First-principles data

Cs$_{2}$I$_{6}$Te (Fm$\bar{3}$m), H in an interstitial position (H$_\text{i}$) by r²SCAN, against HSE06's band edges => defect donor level below the conduction band edge 0.96 eV, energy separation between the deepest defect level and the nearest band edge 0.96 eV, formation energy of H_i⁺ at the VBM 0.50 eV
AcB$_{2}$C (R$\bar{3}$m) by r²SCAN => theoretical density 7.70 g/cc, ΔE vs. competing phases 75 meV atom⁻¹, cohesion energy 6.26 eV atom⁻¹, N(E$_{F}$) 0.33 per eV per atom
intermetallic BaPd (Cmcm) by GGA-PBEsol => V/N 28.9 Å³ per atom
NaCl-type BaTe, (100) surface plane by band alignment in G0W0 (on r²SCAN's bands) => E$_{vac}$ − E$_{VBM}$ at the G0W0 level 5.55 eV, one-shot GW electron affinity at the most stable facet 2.54 eV [experiment: BaTe (cubic, Fm-3m): ionisation energy 4.8 eV (298 K, photoelectric threshold), electron affinity 1.43 eV (298 K)]